First-principles data

[r²SCAN+rVV10] BeSiSb2 [I-42d]: Be root mean square displacement (1D RMSD) at 298 K = 0.101 Å, Si root mean square displacement (1D RMSD) at 298 K = 0.089 Å, Sb root mean square displacement (1D RMSD) at 298 K = 0.087 Å
[r²SCAN+rVV10] Ba2Ag2NpS5 [C2/m]: Ag root mean square displacement (1D RMSD) at 298 K = 0.131 Å, Ba root mean square displacement (1D RMSD) at 298 K = 0.105 Å, Np root mean square displacement (1D RMSD) at 298 K = 0.084 Å, S root mean square displacement (1D RMSD) at 298 K = 0.102 Å
[r2SCAN] Cu3Au-type MnPt3: Mn root mean square displacement (1D RMSD) at 298 K = 0.069 Å, Pt root mean square displacement (1D RMSD) at 298 K = 0.062 Å
[r2SCAN] tetragonal ordered Sr0.5Ca0.5GaN [P4mm]: Sr root mean square displacement (1D RMSD) at 298 K = 0.078 Å, Ca root mean square displacement (1D RMSD) at 298 K = 0.091 Å, Ga root mean square displacement (1D RMSD) at 298 K = 0.105 Å, N root mean square displacement (1D RMSD) at 298 K = 0.090 Å
[r2SCAN] half-Heusler HoNiBi: Ho root mean square displacement (1D RMSD) at 298 K = 0.074 Å, Ni root mean square displacement (1D RMSD) at 298 K = 0.084 Å, Bi root mean square displacement (1D RMSD) at 298 K = 0.072 Å
[r2SCAN] orthorhombic BaRhIn2 [Cmcm]: Ba root mean square displacement (1D RMSD) at 298 K = 0.112 Å, Rh root mean square displacement (1D RMSD) at 298 K = 0.105 Å, In root mean square displacement (1D RMSD) at 298 K = 0.105 Å
[r2SCAN] hexagonal Pt3CrO8 [P63mc]: Pt root mean square displacement (1D RMSD) at 298 K = 0.053 Å, Cr root mean square displacement (1D RMSD) at 298 K = 0.059 Å, O root mean square displacement (1D RMSD) at 298 K = 0.071 Å
[r²SCAN+U] trigonal MnAs2O6 [P-31m]: Mn root mean square displacement (1D RMSD) at 298 K = 0.080 Å, As root mean square displacement (1D RMSD) at 298 K = 0.058 Å, O root mean square displacement (1D RMSD) at 298 K = 0.071 Å